When CH2CHCCH adsorbed on the Mo(111) surface is calculated with rev-vdW-DF2, the shortest bond from adsorbate C to surface Mo is 2.08 Å, the longest C-H bond length within the adsorbate is 1.14 Å and the longest C-C bond length within the adsorbate is 1.49 Å.